Formula & Case & Method & Remark & Shortest Zr-O bond distance [Å] & Longest Zr–O bond [Å] & Zr–Cl(ads) bond length [Å] \\
\hline
hydroxylated ($\bar{1}$11) face of monoclinic-phase ZrO$_{2}$ bearing 4.5 bridging OH groups per square nanometer & surface Zr atom (bonded to 6 O, and to Cl of the adsorbate; 1.6 Å below the adsorbate-free surface's top heavy atom) beside the adsorbed product of the step O-H* + TaCl5 → O-TaCl4* + HCl, adsorbed at an areal density of 0.75/nm² & r2SCAN+rVV10 & the product may have lower forms & 2.00 & 2.58 & 2.68 \\